GaN (gallium nitride), Cd–Sc complex (CdGa–ScGa), charge 0, spin 1/2, about Cs symmetry, nucleus: Sc with 4 N at 2.04 to 2.07 Å, part of the defect, 5.2 Å from the atom with the most spin / DD-PBE0 on HSE06 geometries (remark: not checked against measurements) / CQ(⁴⁵Sc): -8.56 MHz
AlN (aluminum nitride), Hf–Sc complex (HfAl–ScAl), charge 0, spin 1/2, about C1 symmetry, nucleus: Sc with 4 N at 2.05 to 2.11 Å, part of the defect and with the most spin / PBEsol on HSE06 geometries (remark: not checked against measurements) / CQ(⁴⁵Sc): 15.1 MHz